With r²SCAN, we obtain for an O atom (bonded to 1 In and 2 Ga; 2.98 Å from the defect) at an O vacancy holding one H (charge +1; as H on metal; the missing O was bonded to 1 Ga and 2 Zn; nearest metals Ga at 1.7 Å, Zn at 2.0 Å, Ga at 3.0 Å, Zn at 3.1 Å and Ga at 3.7 Å) in low-density amorphous InGaZnO₄ (5.53 g/cm³) (remark: not checked against measurements; a learned potential made the glass; without the cell's charged background, about 0.2 eV higher per unit of positive charge; with the core hole its sign may differ) an initial-state chemical shift of the O 1s binding energy from its mean in the defect-free film of -0.04 eV and an initial-state O 1s core-level binding energy shift relative to the same atom in the defect-free structure of 0.10 eV.